[DFT (PBEsol)] scandium iridium silicide (ScIrSi3) (I4mm, tetragonal): volume = 16.0 Å³/atom
[DFT (LDA)] chalcopyrite-type zinc germanium phosphide, Al_Ge defect, substituted fraction x = 1/8: lattice constant a = 5.367 Å, lattice constant c = 10.71 Å, mean distance from the doped site to its 4 nearest neighbours = 2.337 Å, change in volume per atom = 0.069 %
[DFT (PBEsol)] iron cobalt phosphide (FeCoP) (Pnma, orthorhombic), (0 0 1)-oriented surface, 6.5 Å slab: mean distance to the nearest neighbour = 2.178 Å, distance between the film's outermost nuclei = 4.991 Å, shortest distance between two atoms = 2.128 Å
[r2SCAN+rVV10] Ti2ZrSSe5 (P3m1, trigonal): density of states within about 0.4 eV of the Fermi level = 0.194 states/eV per atom
[MACE-MPA-0 (machine-learned potential)] hafnium tantalum carbide (HfTa2C3) (P-3m1, trigonal), neutral v_Ta defect, 24 atoms per supercell, pure elements as reference: formation energy = 5.27 eV
[WC] PtAg2Au3 intermetallic (P4mm, tetragonal): density of states within about 0.4 eV of the Fermi level = 0.358 states/eV per atom
[DFT (PBEsol)] AlWMo intermetallic (I4mm, tetragonal): density of states within about 0.2 eV of the Fermi level = 0.766 states/eV per atom, mean Fermi velocity = 3.551 10⁵ m/s
[PBE+D3(BJ)] Sb2STe2 (R3m, rhombohedral), isolated sheet, 2L: cleavage energy = 0.54 J/m2
[DFT (PBE)] PbSnSeTe (R3m, rhombohedral): computed widest gap near the Fermi level = 0.344 eV, computed gap between filled and empty levels = 0.344 eV
[HSE06@PBE] InGa3Se2S2 (P3m1, trigonal), neutral Ga_In defect, simulation box of 32 atoms: computed widest gap near the Fermi level = 1.723 eV, computed gap between filled and empty levels = 1.723 eV
[rev-vdW-DF2] ordered Ti0.5Zr0.5Te2 (P2/m, monoclinic): volume = 28.1 Å³/atom
[DFT (PBEsol)] PbBi intermetallic (P21/m, monoclinic), (0 1 0)-oriented surface, 13.4 Å slab: density of states within about 0.2 eV of the Fermi level = 0.500 states/eV per atom
[hybrid DFT (HSE06)] platinum disulfide (P-3m1, trigonal), isolated sheet, 2L: ionization energy = 6.08 eV
[DFT (PBEsol)] ordered Si0.75Ge0.25 (P-4m2, tetragonal): computed band gap = 0.24 eV
[DFT (PBE)] aluminum nitride, (10-10)-oriented surface, 13.6 Å slab: mean distance to the nearest neighbour = 1.861 Å, distance between the film's outermost nuclei = 11.66 Å, shortest distance between two atoms = 1.775 Å
[DFT (LDA)] rubidium calcium hydride (Rb2CaH4) (I4/mmm, tetragonal), (0 0 1)-oriented surface, 7.3 Å slab (remark: doubtful: it includes the strain energy of another functional's geometry): surface energy = 0.28 J/m2